First-principles data

When LaGa4Al in No. 63 is calculated with r2SCAN meta-GGA, the per-atom electron population of the occupied La(5d) states is 2.3, the mean energy of the filled lanthanum 5d states measured from the Fermi level is -2.79 eV, the per-atom electron population of the occupied La(4f) states is 0.2, the mean energy of the filled lanthanum 4f states measured from the Fermi level is -1.38 eV, the per-atom electron population of the occupied Ga(4s) states is 1.1 and the mean energy of the filled gallium 4s states measured from the Fermi level is -5.90 eV.

When C13H11BrF3NO4 in P-1 is calculated with r2SCAN+rVV10, the per-atom electron population of the occupied C(2p) states is 2.5, the DOS-weighted average of E − E_VBM over occupied C 2p states is -5.01 eV, the per-atom electron population of the occupied H(1s) states is 0.7, the DOS-weighted average of E − E_VBM over occupied H 1s states is -5.09 eV, the per-atom electron population of the occupied O(2p) states is 4.5 and the DOS-weighted average of E − E_VBM over occupied O 2p states is -3.89 eV.

When Co2VGe in P63/mmc is calculated with r2SCAN meta-GGA, the per-atom electron population of the occupied Ge(4p) states is 3.2 and the mean energy of the filled germanium 4p states measured from the Fermi level is -4.33 eV.

When TaIrAl2 in No. 123 is calculated with r2SCAN meta-GGA, the per-atom electron population of the occupied Ta(5d) states is 4.2, the mean energy of the filled tantalum 5d states measured from the Fermi level is -2.46 eV, the per-atom electron population of the occupied Ir(5d) states is 8.2, the mean energy of the filled iridium 5d states measured from the Fermi level is -3.82 eV, the per-atom electron population of the occupied Al(3p) states is 2.2 and the mean energy of the filled aluminum 3p states measured from the Fermi level is -4.55 eV.

When Ti4NbB6 in No. 65 is calculated with r2SCAN meta-GGA, the per-atom electron population of the occupied Ti(3d) states is 2.8, the mean energy of the filled titanium 3d states measured from the Fermi level is -1.82 eV, the per-atom electron population of the occupied Nb(4d) states is 4.0, the mean energy of the filled niobium 4d states measured from the Fermi level is -3.97 eV, the per-atom electron population of the occupied B(2p) states is 2.6 and the mean energy of the filled boron 2p states measured from the Fermi level is -4.09 eV.

We ran r2SCAN meta-GGA on Li2Ba2US5 in C2/m and found that its per-atom electron population of the occupied Ba(5p) states is 6.0, its DOS-weighted average of E − E_VBM over occupied Ba 5p states is -13.17 eV, its per-atom electron population of the occupied U(6d) states is 2.4, its per-atom electron population of the occupied U(5f) states is 2.9, its DOS-weighted average of E − E_VBM over occupied U 5f states is -1.03 eV and its per-atom electron population of the occupied S(3p) states is 5.0.

We ran r2SCAN+rVV10 on NpH2Br in R-3m and found that its per-atom electron population of the occupied Np(6d) states is 2.0, its per-atom electron population of the occupied Np(5f) states is 4.2, its DOS-weighted average of E − E_VBM over occupied Np 5f states is -0.35 eV, its per-atom electron population of the occupied H(1s) states is 1.1, its DOS-weighted average of E − E_VBM over occupied H 1s states is -3.86 eV and its per-atom electron population of the occupied Br(4p) states is 5.2.

When LaNi2Al in Pmmn is calculated with r2SCAN meta-GGA, the per-atom electron population of the occupied La(5d) states is 2.2, the mean energy of the filled lanthanum 5d states measured from the Fermi level is -2.49 eV, the per-atom electron population of the occupied La(4f) states is 0.2, the mean energy of the filled lanthanum 4f states measured from the Fermi level is -1.81 eV, the per-atom electron population of the occupied Ni(3d) states is 8.9 and the mean energy of the filled nickel 3d states measured from the Fermi level is -2.01 eV.

When LaZn3Ga4 in P4/mmm is calculated with r2SCAN meta-GGA, the per-atom electron population of the occupied Ga(4s) states is 1.3, the mean energy of the filled gallium 4s states measured from the Fermi level is -6.26 eV, the per-atom electron population of the occupied Ga(4p) states is 2.4 and the mean energy of the filled gallium 4p states measured from the Fermi level is -3.35 eV.

When Cu3P2S8 in No. 164 is calculated with r2SCAN+rVV10, the per-atom electron population of the occupied Cu(3d) states is 9.5, the mean energy of the filled copper 3d states measured from the Fermi level is -3.01 eV, the per-atom electron population of the occupied P(3p) states is 2.8, the per-atom electron population of the occupied S(3p) states is 4.5 and the mean energy of the filled sulfur 3p states measured from the Fermi level is -3.61 eV.

We ran r2SCAN meta-GGA on Ir3CuGa4 in I4/mmm and found that its per-atom electron population of the occupied Ga(4p) states is 2.2 and its mean energy of the filled gallium 4p states measured from the Fermi level is -5.16 eV.

We ran r2SCAN+rVV10 on Y2InTe4 in No. 227 and found that its per-atom electron population of the occupied Te(5p) states is 4.6 and its mean energy of the filled tellurium 5p states measured from the Fermi level is -3.18 eV.

We ran r2SCAN meta-GGA on NbV2Sb in Ama2 and found that its per-atom electron population of the occupied Sb(5p) states is 3.6 and its mean energy of the filled antimony 5p states measured from the Fermi level is -4.37 eV.

We ran r2SCAN meta-GGA on Sm3TaO7 in No. 20 and found that its per-atom electron population of the occupied Sm(5d) states is 1.2, its DOS-weighted average of E − E_VBM over occupied Sm 5d states is -2.38 eV, its per-atom electron population of the occupied Ta(5d) states is 2.3, its DOS-weighted average of E − E_VBM over occupied Ta 5d states is -3.84 eV, its per-atom electron population of the occupied O(2p) states is 4.9 and its DOS-weighted average of E − E_VBM over occupied O 2p states is -2.00 eV.

We ran r2SCAN meta-GGA on FeSbSe in P21/c and found that its per-atom electron population of the occupied Se(4p) states is 4.3 and its DOS-weighted average of E − E_VBM over occupied Se 4p states is -4.23 eV.

When KSrBP2O8 in No. 9 is calculated with r2SCAN meta-GGA, the per-atom electron population of the occupied O(2p) states is 5.1 and the DOS-weighted average of E − E_VBM over occupied O 2p states is -2.58 eV.

We ran r2SCAN meta-GGA on K2PbO3 in Pnma and found that its per-atom electron population of the occupied K(3p) states is 6.0, its DOS-weighted average of E − E_VBM over occupied K 3p states is -11.83 eV, its per-atom electron population of the occupied Pb(6s) states is 1.0, its DOS-weighted average of E − E_VBM over occupied Pb 6s states is -6.24 eV, its per-atom electron population of the occupied Pb(6p) states is 1.0 and its DOS-weighted average of E − E_VBM over occupied Pb 6p states is -2.37 eV.

We ran r2SCAN+rVV10 on Ba2MgPd3Sb4 in P-4m2 and found that its per-atom electron population of the occupied Ba(5p) states is 6.0, its mean energy of the filled barium 5p states measured from the Fermi level is -13.55 eV, its per-atom electron population of the occupied Pd(4d) states is 9.4, its mean energy of the filled palladium 4d states measured from the Fermi level is -3.08 eV, its per-atom electron population of the occupied Sb(5s) states is 1.7 and its mean energy of the filled antimony 5s states measured from the Fermi level is -9.44 eV.

We ran r2SCAN meta-GGA on Li5CmO5 in No. 12 and found that its number of electrons in occupied 6d states per curium atom is 1.7, its centroid of the occupied Cm 6d PDOS (EF = 0) is -4.25 eV, its number of electrons in occupied 5f states per curium atom is 6.8, its centroid of the occupied Cm 5f PDOS (EF = 0) is -2.65 eV, its per-atom electron population of the occupied O(2p) states is 5.0 and its mean energy of the filled oxygen 2p states measured from the Fermi level is -3.18 eV.

We ran r2SCAN+rVV10 on BiNi2Te3 in No. 166 and found that its per-atom electron population of the occupied Te(5s) states is 1.9, its mean energy of the filled tellurium 5s states measured from the Fermi level is -11.84 eV, its per-atom electron population of the occupied Te(5p) states is 4.2 and its mean energy of the filled tellurium 5p states measured from the Fermi level is -3.62 eV.

We ran r2SCAN+rVV10 on Tl2ZrI5Cl in No. 107 and found that its per-atom electron population of the occupied Tl(6s) states is 2.0, its DOS-weighted average of E − E_VBM over occupied Tl 6s states is -4.70 eV, its per-atom electron population of the occupied Tl(6p) states is 0.8, its per-atom electron population of the occupied Zr(4d) states is 2.6, its per-atom electron population of the occupied I(5p) states is 5.3 and its DOS-weighted average of E − E_VBM over occupied I 5p states is -1.83 eV.

We ran r2SCAN meta-GGA on Y5Cu4Ag in P4/mmm and found that its per-atom electron population of the occupied Y(4d) states is 2.2, its mean energy of the filled yttrium 4d states measured from the Fermi level is -1.94 eV, its per-atom electron population of the occupied Cu(3d) states is 9.7, its mean energy of the filled copper 3d states measured from the Fermi level is -3.14 eV, its per-atom electron population of the occupied Ag(4d) states is 9.7 and its mean energy of the filled silver 4d states measured from the Fermi level is -5.30 eV.

We ran r2SCAN meta-GGA on AuSn2 in No. 140 and found that its per-atom electron population of the occupied Au(5d) states is 9.6, its mean energy of the filled gold 5d states measured from the Fermi level is -5.04 eV, its per-atom electron population of the occupied Sn(5s) states is 1.7, its mean energy of the filled tin 5s states measured from the Fermi level is -6.77 eV, its per-atom electron population of the occupied Sn(5p) states is 2.4 and its mean energy of the filled tin 5p states measured from the Fermi level is -3.56 eV.

We ran r2SCAN meta-GGA on La2AgMnSe5 in Cmcm and found that its per-atom electron population of the occupied Ag(4d) states is 9.7, its mean energy of the filled silver 4d states measured from the Fermi level is -4.18 eV, its per-atom electron population of the occupied La(5d) states is 1.8, its per-atom electron population of the occupied La(4f) states is 0.2, its mean energy of the filled lanthanum 4f states measured from the Fermi level is -2.06 eV and its per-atom electron population of the occupied Mn(3d) states is 5.3.

We ran r2SCAN+rVV10 on Ba3LaLuS6 in No. 167 and found that its per-atom electron population of the occupied Lu(4f) states is 14, its DOS-weighted average of E − E_VBM over occupied Lu 4f states is -3.26 eV, its per-atom electron population of the occupied S(3p) states is 5.1 and its DOS-weighted average of E − E_VBM over occupied S 3p states is -1.36 eV.

When Ba4FeIr2O10 in No. 36 is calculated with r2SCAN+U, the per-atom electron population of the occupied O(2p) states is 5.1 and the mean energy of the filled oxygen 2p states measured from the Fermi level is -3.37 eV.

When SrRhSb in No. 14 is calculated with r2SCAN+rVV10, the per-atom electron population of the occupied Rh(4d) states is 8.7, the mean energy of the filled rhodium 4d states measured from the Fermi level is -2.29 eV, the per-atom electron population of the occupied Sb(5s) states is 1.7, the mean energy of the filled antimony 5s states measured from the Fermi level is -9.95 eV, the per-atom electron population of the occupied Sb(5p) states is 3.8 and the mean energy of the filled antimony 5p states measured from the Fermi level is -3.28 eV.

When SnGe7Te8 in R3m is calculated with r2SCAN+rVV10, the per-atom electron population of the occupied Sn(5s) states is 1.8, the DOS-weighted average of E − E_VBM over occupied Sn 5s states is -6.48 eV, the per-atom electron population of the occupied Sn(5p) states is 2.1, the per-atom electron population of the occupied Ge(4s) states is 1.9, the DOS-weighted average of E − E_VBM over occupied Ge 4s states is -7.72 eV and the per-atom electron population of the occupied Ge(4p) states is 2.2.

When Sr4Pt in No. 64 is calculated with r2SCAN+rVV10, the per-atom electron population of the occupied Pt(5d) states is 9.6 and the mean energy of the filled platinum 5d states measured from the Fermi level is -3.11 eV.

When Ti6Rh5Au in No. 71 is calculated with r2SCAN meta-GGA, the per-atom electron population of the occupied Ti(3d) states is 2.8, the mean energy of the filled titanium 3d states measured from the Fermi level is -2.22 eV, the per-atom electron population of the occupied Rh(4d) states is 8.3, the mean energy of the filled rhodium 4d states measured from the Fermi level is -3.22 eV, the per-atom electron population of the occupied Au(5d) states is 9.5 and the mean energy of the filled gold 5d states measured from the Fermi level is -5.80 eV.

We ran r2SCAN meta-GGA on CaLaIrCu in No. 38 and found that its per-atom electron population of the occupied Cu(3d) states is 9.8 and its mean energy of the filled copper 3d states measured from the Fermi level is -3.17 eV.

We ran r2SCAN meta-GGA on Ba2SrAl2Sn2 in Immm and found that its per-atom electron population of the occupied Sn(5p) states is 3.7 and its mean energy of the filled tin 5p states measured from the Fermi level is -1.92 eV.